First-principles data

Q: What does optB88-vdW on rev-vdW-DF2 geometries give for an ordered monolayer of the alkene C6H12 (Si-H* + R-CH=CH2 → Si-CH2CH2R*, R = butyl) on Si(110), with one H on each top Si atom (remark: this kind of calculation missed its lab check)?
A: The packing density with the lower energy per molecule (3.19 vs. 4.79) is 4.79 molecules/nm².

Task: estimate the optB88-vdW on rev-vdW-DF2 geometries result for an ordered monolayer of the amine C18H39N (R-NH2 → RNH2*, R = octadecyl) on pristine GaN(10-10) (remark: this kind of calculation missed its lab check; at one density or more, protons moved, so the layer isn't quite the equation's product).
Answer: grafting density σ with minimum energy per molecule (σ = 2.43, 3.04 or 4.06) 3.04 molecules/nm²

Q: What does rev-vdW-DF2 give for an ordered monolayer of the thiol C6H6S (R-SH → RS* + H*, R = phenyl, H* on a surface anion) on rutile GeO2, clean (110) surface (remark: this kind of calculation missed its lab check; sensitive to the slab's thickness; at one density or more, not every molecule is bonded to the surface; at one density or more, protons moved, so the layer isn't quite the equation's product)?
A: The grafting density σ with minimum energy per molecule (σ = 2.8, 3.74 or 4.2) is 2.80 molecules/nm².

Task: estimate the BEEF-vdW on rev-vdW-DF2 geometries result for an ordered monolayer of the phosphonic acid C6H7O3P (R-PO(OH)2 → RPO3* + H2, R = phenyl) on clean Au(111) single-crystal surface (remark: this kind of calculation missed its lab check; without the herringbone reconstruction).
Answer: grafting density σ with minimum energy per molecule (σ = 3.43, 3.92 or 4.58) 3.43 molecules/nm²

Task: estimate the optB88-vdW on rev-vdW-DF2 geometries result for an ordered monolayer of the thiol C18H38S (R-SH → RS* + H*, R = octadecyl, H* on a surface anion) on bare tetragonal SrTiO3(001), SrO-ended (remark: this kind of calculation missed its lab check; at one density or more, protons moved, so the layer isn't quite the equation's product).
Answer: packing density with the lower energy per molecule (3.3 vs. 4.95) 3.30 molecules/nm²

Q: What does rev-vdW-DF2 give for an ordered monolayer of the carboxylic acid C7H6O2 (R-COOH → RCOO* + ½ H2, R = phenyl) on clean Ta(110) single-crystal surface (remark: this kind of calculation missed its lab check; at one density or more, a carboxylate has bent over, and binds through its carbon too)?
A: The grafting density σ with minimum energy per molecule (σ = 3.72, 4.35 or 5.21) is 3.72 molecules/nm².

Q: What does rev-vdW-DF2 give for an ordered monolayer of the alcohol C18H38O (R-OH → RO* + ½ H2, R = octadecyl) on pristine NiAl(110) (remark: this kind of calculation missed its lab check)?
A: The packing density with the lower energy per molecule (3.46 vs. 4.33) is 4.33 molecules/nm².

Q: What does r2SCAN+rVV10 on rev-vdW-DF2 geometries give for an ordered monolayer of the amine C12H27N (R-NH2 → RNH2*, R = dodecyl) on bare Re(0001) (remark: this kind of calculation missed its lab check)?
A: The grafting density σ with minimum energy per molecule (σ = 3.81, 4.36 or 5.08) is 3.81 molecules/nm².

Q: What does r2SCAN+rVV10 on rev-vdW-DF2 geometries give for an ordered monolayer of the phosphonic acid C12H11O3P (R-PO(OH)2 → RPO3H* + H*, R = biphenyl-4-yl, H* on a surface anion) on rutile TiO2, clean (110) surface (remark: this kind of calculation missed its lab check; sensitive to the slab's thickness; at one density or more, not every molecule is bonded to the surface; at one density or more, protons moved, so the layer isn't quite the equation's product)?
A: The grafting density σ with minimum energy per molecule (σ = 2.61, 3.49 or 5.23) is 2.61 molecules/nm².

Q: What does optB88-vdW on rev-vdW-DF2 geometries give for an ordered monolayer of the amine C12H27N (R-NH2 → RNH2*, R = dodecyl) on uncoated W2N(001) in the tetragonal β-Mo2N structure type (remark: this kind of calculation missed its lab check)?
A: The packing density with the lower energy per molecule (3.64 vs. 5.46) is 3.64 molecules/nm².

Task: estimate the r2SCAN+rVV10 on rev-vdW-DF2 geometries result for an ordered monolayer of the phosphonic acid C6H6F9O3P (R-PO(OH)2 → RPO3H* + ½ H2, R = 1H,1H,2H,2H-perfluorohexyl) on clean Ru(0001) single-crystal surface (remark: this kind of calculation missed its lab check).
Answer: grafting density σ with minimum energy per molecule (σ = 2.27, 2.65 or 3.17) 3.17 molecules/nm²

Q: What does r2SCAN+rVV10 on rev-vdW-DF2 geometries give for an ordered monolayer of the thiol C8H18S (R-SH → RS* + ½ H2, R = octyl) on uncoated beta-Mo2N(001) (remark: this kind of calculation missed its lab check; r2SCAN+rVV10's magnetism here may be an artefact)?
A: The packing density with the lower energy per molecule (3.69 vs. 5.54) is 3.69 molecules/nm².

Task: estimate the optB88-vdW on rev-vdW-DF2 geometries result for an ordered monolayer of the carboxylic acid C11H5F17O2 (R-COOH → RCOO* + ½ H2, R = 1H,1H,2H,2H-perfluorodecyl) on bare ZrN(100) (remark: this kind of calculation missed its lab check).
Answer: grafting density σ with minimum energy per molecule (σ = 2.73, 3.18 or 3.82) 3.82 molecules/nm²

Task: estimate the optB88-vdW on rev-vdW-DF2 geometries result for an ordered monolayer of the carboxylic acid C9H18O2 (R-COOH → RCOO* + H*, R = octyl, H* on a surface anion) on pristine MgO(100) (remark: this kind of calculation missed its lab check).
Answer: grafting density σ with minimum energy per molecule (σ = 3.25, 3.79 or 4.55) 4.55 molecules/nm²

Q: What does rev-vdW-DF2 give for an ordered monolayer of the alkyne C12H5F17 (R-C≡CH → RCC* + ½ H2, R = 1H,1H,2H,2H-perfluorodecyl) on bare Ni(111) (remark: this kind of calculation missed its lab check)?
A: The grafting density σ with minimum energy per molecule (σ = 2.4, 2.75 or 3.21) is 3.21 molecules/nm².

Task: estimate the rev-vdW-DF2 result for an ordered monolayer of the carboxylic acid C3H6O2 (R-COOH → RCOO* + ½ H2, R = ethyl) on clean Al(111) single-crystal surface (remark: this kind of calculation missed its lab check).
Answer: grafting density σ with minimum energy per molecule (σ = 3.63, 4.15 or 4.84) 4.84 molecules/nm²

Q: What does optB88-vdW on rev-vdW-DF2 geometries give for an ordered monolayer of the thiol C12H26S (R-SH → RS* + ½ H2, R = dodecyl) on clean Nb(110) single-crystal surface (remark: this kind of calculation missed its lab check)?
A: The grafting density σ with minimum energy per molecule (σ = 3.72, 4.34 or 5.21) is 4.34 molecules/nm².